Within rMS-RPBEl, V2CuGa [P4/mmm] is found to have a DOS within ~0.2 eV of EF of 0.839 states/eV per atom and an average Fermi velocity of 3.288 10⁵ m/s.